We ran LAK on r2SCAN geometries on an O atom (bonded to 2 Ga and 1 Zn; 3.51 Å from the defect) at interstitial H (charge +1; as a hydroxyl; nearest metals Zn at 2.4 Å, Ga at 2.5 Å, Ga at 2.8 Å, Ga at 2.8 Å and Ga at 2.9 Å) in amorphous oxide of Ga and Zn in the atomic ratio 2:1 (remark: such values missed their lab check; a learned potential made the glass; includes a lasting rearrangement of the glass) and found that its ¹⁷O quadrupolar coupling constant C_Q is 2.03 MHz.

When an O atom (bonded to 3 Ga; 3.05 Å from the defect) at an O vacancy holding one H (charge +1; as H on metal; the missing O was bonded to 1 In and 2 Ga; nearest metals Ga at 1.7 Å, In at 2.1 Å, Ga at 2.3 Å, Ga at 3.2 Å and Ga at 3.4 Å) in amorphous In-Ga oxide (In:Ga = 1:5) is calculated with LAK on r2SCAN geometries (remark: such values missed their lab check; a learned potential made the glass), the ¹⁷O quadrupolar coupling constant C_Q is 5.04 MHz.

We ran LAK on r2SCAN geometries on an O atom (bonded to 3 In; 3.33 Å from the defect) at interstitial H (charge -1; as a hydroxyl; nearest metals Zn at 2.3 Å, Zn at 2.6 Å, In at 2.7 Å, In at 2.7 Å and In at 3.0 Å) in amorphous oxide of In and Zn in the atomic ratio 5:1 (remark: such values missed their lab check; a learned potential made the glass; it may ionize in a larger cell; metals trap two of the electrons, and in HSE06 such forms are almost never as stable as charge +1; includes a lasting rearrangement of the glass) and found that its ¹⁷O quadrupolar coupling constant C_Q is 3.33 MHz.

We ran HSE06 on r2SCAN geometries on an O atom (bonded to 2 In and 2 Zn; 3.41 Å from the defect) at an O vacancy (charge +2; the missing O was bonded to 2 In and 2 Zn; nearest metals Zn at 1.8 Å, Zn at 2.0 Å, In at 2.4 Å, In at 2.4 Å and Ga at 3.1 Å) in a-In–Ga–Zn–O with cation ratio In:Ga:Zn = 5:1:3 (remark: such values missed their lab check; a learned potential made the glass; includes a lasting rearrangement of the glass) and found that its ¹⁷O quadrupolar coupling constant C_Q is -2.35 MHz.

When an O atom (bonded to 1 Ga and 3 Zn; 3.51 Å from the defect) at interstitial H (charge +1; as a hydroxyl; nearest metals Ga at 2.4 Å, Zn at 2.4 Å, Zn at 2.5 Å, Ga at 2.6 Å and Zn at 2.7 Å) in amorphous oxide of Ga and Zn in the atomic ratio 1:5 is calculated with r²SCAN (remark: such values missed their lab check; a learned potential made the glass), the ¹⁷O quadrupolar coupling constant C_Q is -2.09 MHz and the electric field gradient asymmetry parameter is 0.34.

When an O atom (bonded to 1 In, 2 Ga and 1 Zn at 1.92 to 2.21 Å) in a-In–Ga–Zn–O with cation ratio In:Ga:Zn = 1:3:6 (pristine, quenched model 5) is calculated with LAK on r2SCAN geometries (remark: such values missed their lab check; a learned potential made the glass), the ¹⁷O quadrupolar coupling constant C_Q is -2.10 MHz.

We ran r²SCAN on an O atom (bonded to 3 In; 3.63 Å from the defect) at an O vacancy (charge +2; the missing O was bonded to 3 In and 1 Ga; nearest metals In at 2.0 Å, In at 2.0 Å, Ga at 2.2 Å, In at 2.6 Å and Ga at 3.7 Å) in amorphous In-Ga oxide (In:Ga = 3:1) (remark: such values missed their lab check; a learned potential made the glass; the sign means little, as η is near 1) and found that its ¹⁷O quadrupolar coupling constant C_Q is -3.08 MHz and its electric field gradient asymmetry parameter is 0.96.

We ran r²SCAN on an O atom (bonded to 3 Ga; 3.90 Å from the defect) at an O vacancy (charge 0; the missing O was bonded to 3 Ga; nearest metals Ga at 1.5 Å, Ga at 1.7 Å, Ga at 2.4 Å, Ga at 3.1 Å and Ga at 3.4 Å) in amorphous oxide of Ga and Zn in the atomic ratio 5:1 (remark: such values missed their lab check; a learned potential made the glass) and found that its ¹⁷O quadrupolar coupling constant C_Q is 6.22 MHz and its electric field gradient asymmetry parameter is 0.35.